Ca/Si co-substituted wurtzite Al₀.₇₅Sc₀.₂₅N with cation-site fractions of 2.08% Ca and 2.08% Si, fully relaxed, single Al₃₄Sc₁₂SiCaN₄₈ SQS, single domain
functional: LDA
remark: not checked against measurements
piezoelectric tensor element e33: 2.38 C/m²
piezoelectric tensor element e31: -0.74 C/m²
piezoelectric tensor element e15: -0.33 C/m²
thin-film piezoelectric stress constant e31,f (clamped): -2.11 C/m²

monoclinic zirconium(IV) oxide (P2₁/c), As at the Zr position, chemical potentials referenced to the elemental phases
functional: rev-vdW-DF2 with HSE06 band edges
remark: not checked against measurements
formation energy with the Fermi level at midgap: 7.59 eV
favoured charge state with the Fermi energy at the middle of the band gap: -1 e

interstitial H in amorphous In-Ga-Zn oxide (In:Ga:Zn = 1:1:4), charge -1, as a hydroxyl whose O is bonded to Ga at 1.92 Å, Zn at 2.11 Å, Zn at 2.19 Å, with the next O 1.9 Å from H
functional: r2SCAN
remark: a learned potential made the glass; this method's wavenumbers just missed their lab check
calculated harmonic O-H stretch frequency: 3314 cm-1
d(O–H): 0.987 Å
q_Bader(H): 0.62 e

hydrolysis of the Ga–P bond in the GaP cluster model Ga(OH)₂(H₂O)-PH₂ by H2O in aqueous solution, +6 explicit H2O, pure H2O, hydrolysis
functional: ωB97M-V/SMD//B3LYP-D4
remark: this method missed its lab check; the change with temperature is unreliable; the metal has fewer neighbors than in many solids, so may react far more easily than its film; the metal may hold too few waters; ωB97M-V's barriers on metals are below measured ones
effective activation Gibbs energy at 80 °C (maximum rise above the lowest preceding minimum, reactants included): 70.0 kJ mol⁻¹
log10 of the per-bond transition state theory rate in s⁻¹ at 80 °C in pure H2O: 2.5
effective activation Gibbs energy at 160 °C (maximum rise above the lowest preceding minimum, reactants included): 86.9 kJ mol⁻¹
log10 of the per-bond transition state theory rate in s⁻¹ at 160 °C in pure H2O: 2.5